Computed values

With GW (G₀W₀@PBE), we obtain for monoclinic Ge6SeTe5 [Cm] (+2% (001) biaxial strain) a theoretical lowest direct band-gap energy E_dir of 0.895 eV.

With PBEsol, we obtain for rhombohedral PbGeCl4 [R-3m] an electron band mass of 0.48 m_0.